Calculated properties

formula & functional & remark & energy change on dissociation at 0 K [eV] \\
\hline
gas-phase fragmentation of the TiO(OH)⁻ anion to TiO⁻ and neutral OH & ωB97M-V//ωB97X-D3(BJ) & not checked against measurements; a ground state's spin is unsure & 4.50 \\